First-principles data

Al7P2As5 (space group I-4m2), neutral Al vacancy (site 1 of 4), 70-atom cell, from the pure elements / r²SCAN+D4 (remark: doubtful: it includes the strain energy of another functional's geometry) / formation enthalpy 4.7 eV
chalcopyrite BeGeAs2 (110) surface, 7.6 Å slab / HSE / electron affinity χ 4.5 eV
In6AsSb5 (space group P4mm), neutral In vacancy (next to 2 In and 4 Sb), 24-atom cell, from the pure elements / rMS-RPBEl (remark: doubtful: it includes the strain energy of another functional's geometry) / formation enthalpy 0.2 eV
trigonal Ba3CaFe2O9 (space group P-3m1, trigonal), copper substitutional on iron (Cu_Fe), 1/6 substitution / PBEsol+DMFT / largest long-lived d-shell local moment in the paramagnetic state 2.903 Bohr magnetons / maximum equal-time d-shell moment 3.167 Bohr magnetons